Calculated properties

| Formula | Space group | Case | Functional | Remark | Result |
|---|---|---|---|---|---|
| alpha-Ge3N4 | - | -2.4% uniaxial strain along [11-20] | DFT-r2SCAN | doubtful: two programs disagree under PBEsol | E_strained − E_unstrained 5.787 meV per atom |
| Ag3SbO4 | P-43n, No. 218 | +1% uniaxial strain along [110] | HSE12 | - | E_strained − E_unstrained 0.142 meV per atom; uniaxial stress σ (positive in tension) 0.306 GPa |
| Pb5SnTe6 | C2/m, No. 12 | +2.25% biaxial strain in the (100) plane, other dimensions held | DFT-PBEsol | - | E_strained − E_unstrained 9.934 meV per atom; mean in-plane stress σ_∥ (positive = tensile) 2.040 GPa |
| B2 NiAl | Pm-3m | +4.5% shear strain between [001] and [110] | PET-OMAD-S (machine-learned potential) | - | E_strained − E_unstrained 8.386 meV per atom; tangential stress 5.123 GPa |
| V3W5 | Im-3m | -1.5% biaxial strain in the (110) plane | PET-OMat-S (machine-learned potential) | - | E_strained − E_unstrained 7.502 meV per atom; mean in-plane stress σ_∥ (positive = tensile) -5.530 GPa |
| L12 Pd3Sn | Pm-3m | +3% biaxial strain in the (110) plane | DFT-r2SCAN | - | E_strained − E_unstrained 22.16 meV per atom; mean in-plane stress σ_∥ (positive = tensile) 7.237 GPa |
| Pb4GeSn3 | Cmm2, No. 35 | +1.2% uniaxial strain along [001] | PET-MAD-S 1.6 (machine-learned potential) | - | E_strained − E_unstrained 0.464 meV per atom; uniaxial stress σ (positive in tension) 0.350 GPa |
| GeSi2 | I41/amd, No. 141 | +2% uniaxial strain along [100], other dimensions held | DFT-PBEsol | - | E_strained − E_unstrained 4.243 meV per atom; uniaxial stress σ (positive in tension) 3.288 GPa |
| Mn6InGaC2 | Fm-3m | +2% uniaxial strain along [001] | PET-OMat-S (machine-learned potential) | - | E_strained − E_unstrained 2.811 meV per atom; uniaxial stress σ (positive in tension) 3.661 GPa |
| VCoGe | P63/mmc, No. 194 | -1.6% biaxial strain in the (0001) plane | PET-OMAD-S (machine-learned potential) | - | E_strained − E_unstrained 8.482 meV per atom; mean in-plane stress σ_∥ (positive = tensile) -6.997 GPa |
| Cu3AsS4 | P-43m, No. 215 | +1.6% biaxial strain in the (001) plane | DFT-HSE06 | - | E_strained − E_unstrained 2.549 meV per atom; mean in-plane stress σ_∥ (positive = tensile) 1.362 GPa |
| 4H-SnS2 | P63mc | +2.25% shear strain between [1-100] and [11-20] | rVV10 | - | E_strained − E_unstrained 1.538 meV per atom; tangential stress 0.926 GPa |
| FrYSe2 | R-3m, No. 166 | +1.6% uniaxial strain along [11-20] | DFT-r2SCAN | - | E_strained − E_unstrained 1.442 meV per atom; uniaxial stress σ (positive in tension) 0.857 GPa |
| RbTaF6 | Fm-3m, No. 225 | +1% uniaxial strain along [111] | vdW-DF-C09 | - | E_strained − E_unstrained -0.042 meV per atom; uniaxial stress σ (positive in tension) -0.021 GPa |
| CdHgSeTe | R3m, No. 160 | +3% biaxial strain in the (0001) plane | DFT (LDA) | - | E_strained − E_unstrained 13.68 meV per atom; mean in-plane stress σ_∥ (positive = tensile) 2.328 GPa |
| PdP2O6 | Pmna | +3% uniaxial strain along [100], other dimensions held | DFT-PBEsol | - | E_strained − E_unstrained 5.419 meV per atom; uniaxial stress σ (positive in tension) 4.215 GPa |
| AlBN2 | P-4m2, No. 115 | -0.75% biaxial strain in the (110) plane | DFT (LDA) | - | E_strained − E_unstrained 1.360 meV per atom; mean in-plane stress σ_∥ (positive = tensile) -3.730 GPa |
| Ba2InO3Br | P4/nmm, No. 129 | +2% biaxial strain in the (001) plane, other dimensions held | PET-OMat-S (machine-learned potential) | - | E_strained − E_unstrained 7.290 meV per atom; mean in-plane stress σ_∥ (positive = tensile) 2.611 GPa |
| Ga3AlN4 | I-42m, No. 121 | +2.4% biaxial strain in the (001) plane | GFN1-xTB (tight binding) | - | E_strained − E_unstrained 6.573 meV per atom; mean in-plane stress σ_∥ (positive = tensile) 3.362 GPa |
| Al2NP | P3m1, No. 156 | +0.5% biaxial strain in the (0001) plane | DFT-r2SCAN | - | E_strained − E_unstrained 0.487 meV per atom; mean in-plane stress σ_∥ (positive = tensile) 1.128 GPa |
| B3PAsSb | P3m1 | -1.6% uniaxial strain along [0001] | DFT-PBEsol | - | E_strained − E_unstrained 3.717 meV per atom; uniaxial stress σ (positive in tension) -5.238 GPa |
| AlB2P2As | I-4m2, No. 119 | +1.5% biaxial strain in the (100) plane | DFT-r2SCAN | - | E_strained − E_unstrained 6.420 meV per atom; mean in-plane stress σ_∥ (positive = tensile) 4.514 GPa |
| CdZn4Se5 | R3m | -0.75% biaxial strain in the (0001) plane | DFT-PBEsol | - | E_strained − E_unstrained 0.966 meV per atom; mean in-plane stress σ_∥ (positive = tensile) -0.887 GPa |
| Mg3ZnO4 | R-3m, No. 166 | +0.8% uniaxial strain along [1-100] | DFT-PBEsol | - | E_strained − E_unstrained 0.456 meV per atom; uniaxial stress σ (positive in tension) 2.174 GPa |